Computed values

BaTaSbO6 (P312) was studied in HSE06, where its computed band-gap energy equals 4.5 eV.